DFT results

Formula; Symmetry; Case; Functional; Remark; Result
Ba₃Sn₂O₇; I4/mmm; Ta-for-Sn substitution, 1 in every 4 substituted; HSE06; -; "calculated widest gap near the Fermi level 3.332 eV; calculated gap between filled and empty levels 0.000 eV"
Rb2Zn3S4; Ibam; Se substituting for S, 1 in 16; r2SCAN+D3(BJ); -; "calculated widest gap near the Fermi level 3.329 eV; calculated gap between filled and empty levels 3.329 eV"
Sc₄C₃; I4̄3d; La-for-Sc substitution, 1 in every 16 substituted; M06-SX; -; "calculated widest gap near the Fermi level 1.282 eV; calculated gap between filled and empty levels 1.282 eV"
ordered La₂S₀.₅Se₂.₅; Immm; neutral missing Se atom (site 1 of 2), 30-site supercell; B1WC; doubtful: the moment doesn't fit the electron count, so bands are partly filled on this k-mesh; "calculated widest gap near the Fermi level 1.177 eV; calculated gap between filled and empty levels 0.000 eV; net spin moment of the cell 1 μB; largest spin moment on one atom 0.062 μB"
ordered Cd₀.₂₅Hg₀.₇₅S₀.₅Te₀.₅; Amm2; neutral S-on-Hg antisite defect (site 2 of 2), 32-site supercell; PBEsol0; -; "calculated widest gap near the Fermi level 1.215 eV; calculated gap between filled and empty levels 1.215 eV"
MgLaCuP2; P3m1; -; TASK; -; "calculated widest gap near the Fermi level 1.016 eV; calculated gap between filled and empty levels 1.016 eV"
ordered GaSe₀.₅S₀.₅; R3̄m; -; RS-DDH; -; "calculated widest gap near the Fermi level 2.029 eV; calculated gap between filled and empty levels 2.029 eV"
CsAgAu₂Se₂; C2/m; -; HSE06; -; "calculated widest gap near the Fermi level 2.548 eV; calculated gap between filled and empty levels 2.548 eV"